crystal  functional  density of states within about 0.2 eV of the Fermi level [states/eV per atom]
MnP-type nickel monogermanide  PBE  0.296